Simulation summary

## amorphous In-Ga-Zn oxide (In:Ga:Zn = 10:1:1), O atom (bonded to 3 In and 1 Zn; 2.53 Å from the defect) at interstitial H (charge -1; as H on metal; nearest metals In at 1.9 Å, In at 2.0 Å, Zn at 2.5 Å, In at 3.0 Å and In at 3.6 Å)
HSE06 on r²SCAN geometries results
remark: such values missed their lab check; a learned potential made the glass; usually not the lowest form at this charge; the sign means little, as η is near 1
quadrupole coupling C_Q of ¹⁷O: 2.61 MHz

## amorphous gallium zinc oxide with an atomic Ga:Zn ratio of 1:5, O atom (bonded to 4 Zn at 1.98 to 2.05 Å), non-defective cell, melt-quench realization 6
r²SCAN with semicore states results
remark: such values missed their lab check; a learned potential made the glass
quadrupole coupling C_Q of ¹⁷O: 1.81 MHz

## amorphous indium gallium zinc oxide with an atomic ratio of In:Ga:Zn = 2:3:1, O atom (bonded to 1 In, 1 Ga and 1 Zn; 3.23 Å from the defect) at interstitial H (charge -1; as H on metal; nearest metals Ga at 1.7 Å, In at 2.2 Å, Ga at 2.8 Å, Zn at 2.9 Å and In at 3.0 Å)
r2SCAN results
remark: such values missed their lab check; a learned potential made the glass; usually not the lowest form at this charge; includes a lasting rearrangement of the glass; the sign means little, as η is near 1
quadrupole coupling C_Q of ¹⁷O: -5.07 MHz
field-gradient asymmetry η: 0.97

## amorphous gallium zinc oxide with an atomic Ga:Zn ratio of 5:1, O atom (bonded to 2 Ga and 1 Zn; 3.00 Å from the defect) at interstitial H (charge +1; as a hydroxyl; nearest metals Ga at 2.4 Å, Ga at 2.5 Å, Ga at 2.7 Å, Ga at 3.1 Å and Ga at 3.4 Å)
LAK on r²SCAN geometries results
remark: such values missed their lab check; a learned potential made the glass; includes a lasting rearrangement of the glass
quadrupole coupling C_Q of ¹⁷O: 4.24 MHz

## amorphous gallium zinc oxide with an atomic Ga:Zn ratio of 1:2, O atom (bonded to 4 Zn; 2.74 Å from the defect) at interstitial H (charge -1; as a hydroxyl; nearest metals Zn at 2.4 Å, Zn at 2.4 Å, Zn at 2.4 Å, Zn at 2.7 Å and Ga at 2.9 Å)
HSE06 on r²SCAN geometries results
remark: such values missed their lab check; a learned potential made the glass; it may ionize in a larger cell; metals trap two of the electrons, and in HSE06 such forms are almost never as stable as charge +1; includes a lasting rearrangement of the glass
quadrupole coupling C_Q of ¹⁷O: 4.71 MHz

## amorphous indium zinc oxide with an atomic In:Zn ratio of 1:1, O atom (bonded to 2 In and 2 Zn; to 1 In and 2 Zn without the defect; 3.11 Å from the defect) at an O vacancy (charge 0; the missing O was bonded to 2 In and 2 Zn; nearest metals In at 1.4 Å, Zn at 1.7 Å, In at 2.6 Å, Zn at 2.7 Å and Zn at 3.0 Å)
HSE06 on r²SCAN geometries results
remark: such values missed their lab check; a learned potential made the glass; it may ionize in a larger cell
quadrupole coupling C_Q of ¹⁷O: 1.72 MHz

## amorphous In-Ga oxide (In:Ga = 2:1), O atom (bonded to 2 In and 1 Ga; 3.00 Å from the defect) at interstitial H (charge -1; as H on metal; nearest metals In at 1.8 Å, In at 2.0 Å, Ga at 2.7 Å, In at 3.5 Å and In at 3.6 Å)
LAK on r²SCAN geometries results
remark: such values missed their lab check; a learned potential made the glass; usually not the lowest form at this charge; includes a lasting rearrangement of the glass
quadrupole coupling C_Q of ¹⁷O: 4.43 MHz

## amorphous In-Zn oxide (In:Zn = 1:3), O atom (bonded to 1 In and 3 Zn; 3.33 Å from the defect) at two interstitial H from a split H2 (charge 0; as one H on metal and a hydroxyl; the metals nearest to either H are Zn at 1.6 Å, Zn at 1.7 Å, Zn at 2.5 Å, Zn at 2.5 Å and In at 2.7 Å)
r2SCAN results
remark: such values missed their lab check; a learned potential made the glass; includes a lasting rearrangement of the glass
quadrupole coupling C_Q of ¹⁷O: 2.97 MHz
field-gradient asymmetry η: 0.19

## amorphous indium gallium zinc oxide with an atomic ratio of In:Ga:Zn = 5:1:6, O atom (bonded to 1 In and 2 Zn; 3.55 Å from the defect) at an O vacancy (charge 0; the missing O was bonded to 2 In and 2 Zn; nearest metals In at 1.8 Å, In at 1.9 Å, Zn at 2.0 Å, Zn at 2.6 Å and Ga at 3.7 Å)
r2SCAN results
remark: such values missed their lab check; a learned potential made the glass
quadrupole coupling C_Q of ¹⁷O: 2.66 MHz
field-gradient asymmetry η: 0.70

## amorphous indium gallium zinc oxide with an atomic ratio of In:Ga:Zn = 2:1:3, O atom (bonded to 2 In and 2 Zn; 3.35 Å from the defect) at an O vacancy holding one H (charge +1; as H on metal; the missing O was bonded to 3 In; nearest metals In at 2.1 Å, In at 2.2 Å, In at 2.6 Å, Ga at 2.7 Å and Ga at 3.2 Å)
r2SCAN results
remark: such values missed their lab check; a learned potential made the glass
quadrupole coupling C_Q of ¹⁷O: -1.65 MHz
field-gradient asymmetry η: 0.40

## amorphous gallium zinc oxide with an atomic Ga:Zn ratio of 1:1, O atom (bonded to 4 Zn; 3.66 Å from the defect) at interstitial H (charge -1; as H on metal; nearest metals Ga at 1.6 Å, Zn at 2.2 Å, Ga at 2.5 Å, Zn at 2.9 Å and Zn at 3.0 Å)
LAK on r²SCAN geometries results
remark: such values missed their lab check; a learned potential made the glass; usually not the lowest form at this charge
quadrupole coupling C_Q of ¹⁷O: 2.74 MHz

## InGaZnO$_4$ in a low-density amorphous state at 5.53 g/cm³, O atom (bonded to 3 In and 1 Ga; to 3 In without the defect; 3.04 Å from the defect) at an O vacancy with one H 4.3 Å away (charge +1; as H on metal; the missing O was bonded to 3 Ga and 1 Zn; the metals nearest to the vacant site are Ga at 2.1 Å, Zn at 2.2 Å, Ga at 2.4 Å, Ga at 2.5 Å and Ga at 3.1 Å)
LAK on r²SCAN geometries results
remark: such values missed their lab check; a learned potential made the glass; the structure isn't a minimum in HSE06
quadrupole coupling C_Q of ¹⁷O: 2.19 MHz

## amorphous indium gallium zinc oxide with an atomic ratio of In:Ga:Zn = 4:2:3, O atom (bonded to 3 In; to 3 In and 1 Zn without the defect; 2.54 Å from the defect) at an O vacancy with one H 2.2 Å away (charge -1; as H on metal; the missing O was bonded to 1 In, 1 Ga and 2 Zn; the metals nearest to the vacant site are Zn at 1.4 Å, Ga at 1.5 Å, Zn at 2.0 Å, In at 2.4 Å and Zn at 3.4 Å)
HSE06 on r²SCAN geometries results
remark: such values missed their lab check; a learned potential made the glass; it may ionize in a larger cell; metals trap two of the electrons, and in HSE06 such forms are almost never as stable as charge +1
quadrupole coupling C_Q of ¹⁷O: 4.13 MHz

## amorphous In$_2$O$_3$, O atom (bonded to 3 In at 2.03 to 2.17 Å), non-defective cell, melt-quench realization 7
r²SCAN with semicore states results
remark: such values missed their lab check; a learned potential made the glass; the sign means little, as η is near 1
quadrupole coupling C_Q of ¹⁷O: -3.27 MHz

## amorphous indium gallium zinc oxide with an atomic ratio of In:Ga:Zn = 1:1:2, O atom (bonded to 1 In and 2 Ga; 3.90 Å from the defect) at interstitial H (charge +1; as a hydroxyl; nearest metals Ga at 2.4 Å, Zn at 2.5 Å, Ga at 2.7 Å, Zn at 2.8 Å and In at 2.9 Å)
r2SCAN results
remark: such values missed their lab check; a learned potential made the glass
quadrupole coupling C_Q of ¹⁷O: 6.30 MHz
field-gradient asymmetry η: 0.43

## amorphous In-Zn oxide (In:Zn = 2:1), O atom (bonded to 2 In and 2 Zn; 2.84 Å from the defect) at interstitial H (charge +1; as a hydroxyl; nearest metals Zn at 2.4 Å, In at 2.5 Å, In at 2.6 Å, In at 2.7 Å and Zn at 2.8 Å)
HSE06 on r²SCAN geometries results
remark: such values missed their lab check; a learned potential made the glass
quadrupole coupling C_Q of ¹⁷O: -1.68 MHz